SrZnOSe (P2₁2₁2₁) was studied in HSE, where its theoretical E_gap equals 3.36 eV.

Within HSE, cerium europium telluride (CeEuTe₄) (P4mm) is found to have a theoretical E_gap of 0.00 eV.